hcp Hf (space group P63/mmc), (0001) surface, 7.5 Å film / rSCAN / DOS within ~0.2 eV of E_F: 1.719 states/eV per atom
MgGa (space group No. 63), In substituting for Mg, substitution level 1/12 / DFT (r2SCAN) / DOS within ~0.4 eV of E_F: 0.258 states/eV per atom
ordered In₀.₅Ga₀.₅S (space group No. 11), (010) slab, d_slab = 9.2 Å / GW (G0W0@PBEsol) / computed E_gap: 2.6 eV
KLiS (space group No. 194), (11-20) slab, d_slab = 4.2 Å / hybrid DFT (HSE06) / average nearest-neighbor distance ⟨d_NN⟩: 2.487 angstrom / z_max − z_min of the slab's atomic positions: 2.331 angstrom / shortest interatomic distance: 2.175 angstrom
ordered ZnS₀.₁₂₅Se₀.₈₇₅ (space group No. 8), neutral antisite S on the Se sublattice (site 5 of 5), 32 atoms per supercell, pure elements as reference / vdW-DF2 (remark: doubtful: it includes the strain energy of another functional's geometry) / E_form: -0.9 eV
LaAgZn2 (space group Pnma), (100) surface, 10.5 Å film / BEEF-vdW / workfunction: 3.4 eV
Hg2Zn3S2Te3 (space group Imm2), (010) surface, 4.2 Å film / hybrid DFT (HSE06) / VBM depth below vacuum: 5.1 eV
Co₃Ni₅Cu₂ (space group No. 156) / DFT-PBEsol / DOS within ~0.4 eV of E_F: 1.080 states/eV per atom / spin polarization near the Fermi level: -65.94 % / maximum local spin moment: 1.740 μ_B